First-principles data

Within PW6B95-D3(BJ)//ωB97X-D3(BJ), the reactant complex of the gas-phase ligand exchange WH(CH3)5 + BH3 → WH2(CH3)4 + BH2CH3 (singlet) (remark: not checked against measurements) is found to have a relative enthalpy at 298 K (vs. separated reactants) of -123.6 kJ mol⁻¹.